Simulation summary

An O atom (bonded to 2 Ga and 1 Zn; 2.65 Å from the defect) at an O vacancy (charge +2; the missing O was bonded to 1 In and 2 Ga; nearest metals Ga at 2.0 Å, In at 2.4 Å, Ga at 3.0 Å, Ga at 3.1 Å and Ga at 3.2 Å) in a-InGaZnO (In:Ga:Zn = 1:2:1) was studied in LAK on r²SCAN geometries (remark: such values missed their lab check; a learned potential made the glass), where its ¹⁷O quadrupolar coupling constant C_Q equals 4.70 MHz. Within HISS, an O-vacancy complex with 2 N in place of 2 neighboring O, near the interface between amorphous HfO$_{2}$ and the amorphous InGa$_{3}$Zn$_{2}$O$_{8}$ beneath it (depth in a-InGa$_{3}$Zn$_{2}$O$_{8}$ = 0.7 Å, relative to interface 1) (remark: one site in one model; the glass itself may hold the carrier; involves a charge at which two N have bonded as N2 or its anion; the defect moves or rebonds away from this site; includes a wider rearrangement of the stack; the same calculation in HSE06 missed its lab check) is found to have an E(+5/0) − E$_{V}$, with E$_{V}$ of amorphous InGa$_{3}$Zn$_{2}$O$_{8}$ of 3.15 eV. Within r²SCAN ΔSCF on r²SCAN+rVV10 geometries, a C atom (in C7H11HfN; bonded to H, 2 C and Hf; one of 5 alike) of the adsorbed product of the step O-H* + O-Hf(C5H5)(NMe2)2* → (O)2Hf(C5H5)(NMe2)* + HNMe2 (earlier: HfCp(NMe2)3 binds at O-H and loses NMe2 as HNMe2) on hexagonal La$_{2}$O$_{3}$(0001) hydroxylated to 10.0 OH groups/nm² (0.83 nm⁻² coverage) (remark: its lab check passed, but had no case like this; one of several forms of this termination; the surface is metastable, as it has a lower form; the product may have lower forms; a little less sure, as it converged slowly) is found to have a C 1s core ionization energy (relative to the vacuum level of the surface with no adsorbate, calibrated using one experimental peak) of 288.78 eV. Within r²SCAN+rVV10, the etch step HCl(g) → Cl (on 1 Al) + H (on 1 O), with the surface's O-Al and O-Al parted (HCl splitting its H-Cl bond, starting over Al and O) on a-Al$_{2}$O$_{3}$ with 7.2 F atoms/nm² (cell area 1.11 nm²) (remark: not checked against measurements; a surface atom is also pulled from its site; one patch of a glass that a learned potential made; the surface is metastable, as it has a lower form) is found to have a reaction energy ΔE$_{r}$ (product relative to isolated reactants) of -1.15 eV. An O atom (bonded to 1 In and 3 Zn; to 1 In and 2 Zn without the defect; 3.57 Å from the defect) at an O vacancy (charge 0; the missing O was bonded to 2 In and 2 Zn; nearest metals Zn at 1.7 Å, In at 1.9 Å, In at 2.3 Å, Zn at 2.3 Å and Zn at 2.9 Å) in In-Zn-O in the amorphous phase (In:Zn at. ratio 1:5) was studied in LAK on r²SCAN geometries (remark: such values missed their lab check; a learned potential made the glass; it may ionize in a larger cell), where its ¹⁷O quadrupolar coupling constant C_Q equals 3.14 MHz. Within PBEsol on r²SCAN geometries, Ga on V's site in VN (P-6m2) (rich limits set by the pure elements or spontaneous vacancies, ignoring other compounds) (remark: not checked against measurements) is found to have a dissolution energy of Ga from bulk Ga (V-rich) of 4.74 eV and a dissolution energy of Ga from bulk Ga (N-rich) of 1.99 eV. one N atom on free-standing monolayer 1H-MoS2 with two S vacancies, one in each face and as close as they can be was studied in transition-state theory on HSE06-D3(BJ) on r²SCAN+rVV10 geometries (remark: not checked against measurements; bonds of the sheet break open; only between two bound sites, not for getting free; leaving the opening costs more; rough, by a factor of ten or more; no tunnelling), where its common logarithm of the rate per second of passage over the barrier through the sheet, from where it lands, at 25 °C equals 8.1 and its common logarithm of the rate per second of passage over the barrier through the sheet, from where it lands, at 400 °C equals 10.9. H interstitial near the amorphous La$_{2}$O$_{3}$/amorphous HfO$_{2}$ interface (3.8 Å from interface 1 in a-HfO$_{2}$, bonded to 1 O for q = +1 and to 2 Hf + 2 La for q = -1) was studied in HISS (remark: one site in one model; one charge is only metastable; its depth differs with its charge; the same calculation in HSE06 missed its lab check), where its E(+1/0) − E$_{V}$, with E$_{V}$ of amorphous La$_{2}$O$_{3}$ equals 5.61 eV. Within r²SCAN on r²SCAN+rVV10 geometries, a C atom (bonded to H, 2 C and Zr; one of 5 alike) of intact adsorbed ZrCp(NMe2)3 on bare C54-TiSi2(001) (coverage 0.64 per nm²) (remark: the thin slab distorts; the surface is metastable, as it has a lower form; at best metastable, as a reacted form is lower; a charge-transfer final state, so the main line may lie higher) is found to have an atoms-in-molecules (AIM) charge on C with the core vacancy present and its charge counted of -1.30 e and a change in adsorbate Bader electron population from the ground state to the core-hole state (overestimates electron transfer) of 0.78. Within CCSD(T)//ωB97X-D3(BJ), the protolytic elimination of HCl from BClI$_{2}$ + HI to form BI$_{3}$ in the gas phase (remark: the same calculation in ωB97M-V missed its lab check on activation energies; its basis overbinds saddles with such heavy atoms, so the barrier is probably too low) is found to have a ΔH‡(298 K) relative to separated reactants on the singlet surface of 96.2 kJ/mol. One impact of a neutral 25 eV Ar atom on α-cristobalite SiO2(101) with 4.9 Si-H per nm² (incident along the normal, on a line that passes 0.66 Å from H 0.8 Å above the top and 1.16 Å from Si 0.5 Å below the top, slab at 0 K, depths below the host's highest atom, negative above it) was studied in r²SCAN molecular dynamics (remark: the total energy wasn't well conserved; one trajectory, not a mean), where its ΔPE at 41.8 fs equals 13.52 eV, its ΔPE at 42.9 fs equals 14.32 eV, its ΔPE at 94.3 fs equals 16.32 eV, its ΔPE at 115.3 fs equals 17.52 eV, its ΔPE at 136.3 fs equals 15.37 eV and its ΔPE at 178.3 fs equals 15.51 eV. Within HSE06, a defect pair of a F dopant on an O site and a N dopant on an O site in HfZrO$_{4}$ (Pc, no. 7) (polar orthorhombic phase, Hf and Zr in alternate (001) planes, charge -1, spin 1/2, on the O site with 1 Hf and 2 Zr at a mean 2.11 Å and the O site with 2 Hf and 2 Zr at a mean 2.19 Å, about C1 symmetry, nucleus: N with 2 Zr at 2.09 to 2.21 Å and 2 Hf at 2.11 to 2.17 Å, part of the defect, 4.65 Å from the atom with the most spin) is found to have a ¹⁴N isotropic hyperfine coupling constant of -0.03 MHz, a ¹⁴N dipolar HFCC A$_{dip}$ (A∥ = A$_{iso}$ + 2A_dip) of 0.03 MHz, a ¹⁴N nuclear quadrupole coupling constant of 0.66 MHz, an asymmetry parameter η of 0.47 and a spin density integrated over the atom's Voronoi cell of 0.000 electrons.